Compound & System & Theory & Remark & Q$_{Bader}$ of Ru (ground state) [e] & Bader charge on core-ionised Ru, counting the hole's positive charge [e] & Difference between the highest and lowest initial-state Ru 3d5/2 shifts of like atoms [eV] \\
\hline
clean Ru(0001) surface & surface Ru atom (bonded to 9 Ru, and to O of the adsorbate; level with the adsorbate-free surface's top heavy atom; one of 5 alike) beside reacted RuO4 (split into O2Ru (on Ru) and 2 × O (on Ru)), surface coverage 0.99 nm⁻² & r²SCAN on r²SCAN+rVV10 geometries & other products may be lower & 0.25 & -0.06 & 0.14 \\